GGA-PBE run on InBN2 (P3m1) (remark: doubtful: the cell is unstable against strain in DFT) finished: C11 = -219.9 GPa, C12 = 552.8 GPa, C13 = 101.5 GPa, C33 = 530.8 GPa, C44 = 30.66 GPa
GGA-PBE run on cubic TiGe (F-43m, #216) (remark: doubtful: the cell is unstable against strain in DFT) finished: C11 = 52.39 GPa, C12 = 64.45 GPa, C44 = -10.38 GPa
PET-OMat-S (machine-learned potential) run on LaYGe4 (P6/mmm), 1 + 1 superlattice finished: C11 = 73.75 GPa, C12 = 88.52 GPa, C13 = 34.97 GPa, C33 = 88.56 GPa, C44 = 23.34 GPa
EAM (force field) run on tetragonal AlCuAg (I4mm, #107) finished: C11 = 81.59 GPa, C12 = 103.2 GPa, C13 = 94.02 GPa, C33 = 147.4 GPa, C44 = 37.00 GPa
SevenNet-l3i5 (machine-learned potential) run on tetragonal Ta2LaCeSeS (P4mm, #99), 1 + 1 superlattice finished: C11 = 103.2 GPa, C12 = 87.43 GPa, C13 = 43.76 GPa, C33 = 96.84 GPa, C44 = -28.42 GPa, Γ-point frequency of the computational cell's topmost phonon branch = 230.3 cm-1
PET-OMat-S (machine-learned potential) run on tetragonal In2EuSiGe (P4mm, #99), 1 + 1 superlattice finished: C11 = 65.07 GPa, C12 = 22.53 GPa, C13 = 20.91 GPa, C33 = 51.75 GPa, C44 = -6.02 GPa, Γ-point frequency of the computational cell's topmost phonon branch = 213.5 cm-1
MACE-MPA-0 (machine-learned potential) run on cubic ZnGaSb (F-43m, #216) finished: C11 = 33.43 GPa, C12 = 39.47 GPa, C44 = -22.23 GPa, Γ-point frequency of the computational cell's topmost phonon branch = 116.8 cm-1
PET-OMat-S (machine-learned potential) run on trigonal PdCoFe (P3m1, #156) finished: C11 = 223.8 GPa, C12 = 105.8 GPa, C13 = 118.3 GPa, C33 = 285.5 GPa, C44 = -10.46 GPa, Γ-point frequency of the computational cell's topmost phonon branch = 242.0 cm-1